Computed values

VTiSe3Te [Cm] by r²SCAN+D3(BJ) => formation energy -0.95 eV/atom
MnNi2Al3 [P4/mmm] by r²SCAN => density of states N(E) averaged over approximately E$_F$ ± 0.4 eV 0.451 states/eV per atom, largest on-site spin moment 3.156 Bohr magnetons
MoTi$_4$N$_5$ [I4/mmm], same cell size and shape as HfTi$_4$N$_5$ by SevenNet-0 (machine-learned potential) => bulk modulus B 237 GPa
BaCa$_3$Ge$_4$O$_{12}$ [Pm], -3.6% biaxial strain in (100), no Poisson relaxation by GGA-PBEsol => conduction-band effective mass 0.43 m₀